DFT results

At the optB88-vdW//rev-vdW-DF2 level, the surface reaction N2H4(ads) + F(ads) → NH2NH(ads) + HF(ads) on Mo(111) (remark: the same calculation in rev-vdW-DF2 missed its lab check; a lower minimum lies just before the saddle) shows an activation barrier with respect to the separately adsorbed reactants of 0.61 eV.
According to rev-vdW-DF2, the Langmuir–Hinshelwood step cyclo[C(O)CH2CHCHCHCH2CH2CH](a) + O(a) → cyclo[C(O)CH2CHCHCHCHCH2CH](a) + OH(a) over Cu(111) (remark: this method missed its lab check) has an activation barrier with respect to the separately adsorbed reactants of 0.52 eV.
According to optB88-vdW//rev-vdW-DF2, the formation of cyclo[C(CHCH3)CHCHCHCH]* and OH* from adsorbed ethylcyclopentadienyl and O* on Ir(111) (remark: the same calculation in rev-vdW-DF2 missed its lab check; the barrier may be too low, as DFT didn't follow the whole path) has an activation barrier with respect to the separately adsorbed reactants of 1.07 eV.
At the r2SCAN+rVV10//rev-vdW-DF2 level, the reaction Al(CH3CH(CH2)CH3)3* + Ta(CH3)3Cl2* → Al(CH3CH(CH2)CH3)3Cl* + Ta(CH3)3Cl* on Al-terminated Al3Ta(110) (remark: the same calculation in rev-vdW-DF2 missed its lab check; an adsorbed state has a lower form, perhaps behind a barrier; a lower minimum lies just before the saddle; the top lies below the separated reactants or products) shows an activation barrier with respect to the separately adsorbed reactants of -0.25 eV.
According to rev-vdW-DF2, the surface reaction RuCl4(ads) + Al(ads) → RuCl3(ads) + AlCl(ads) on Ru(0001) (remark: this method missed its lab check; further bonds break past the saddle) has an activation barrier with respect to the separately adsorbed reactants of 0.32 eV.
According to rev-vdW-DF2, the reaction RhCp(CO)2* + H* → Rh(CO)2* + CpH* on Si-terminated MnP-type RhSi(011) (axes b < a < c) (remark: this method missed its lab check; the path may rise further; a lower path, on which other bonds change too, may exist; only an estimate, as no saddle converged) has an activation barrier with respect to the separately adsorbed reactants of 0.98 eV.
According to r2SCAN+rVV10//rev-vdW-DF2, the surface reaction NH3(ads) + F(ads) → NH2(ads) + HF(ads) on W(110) (remark: the same calculation in rev-vdW-DF2 missed its lab check; a lower minimum lies just before the saddle) has an activation barrier with respect to the separately adsorbed reactants of 1.07 eV.
According to optB88-vdW//rev-vdW-DF2, the reaction TiCpCl2* + AlH(CH3)2Cl* → TiHCpCl2* + Al(CH3)2Cl* on Al-terminated Al3Ti(110) (remark: the same calculation in rev-vdW-DF2 missed its lab check; a much lower path may exist) has an activation barrier with respect to the separately adsorbed reactants of 1.03 eV.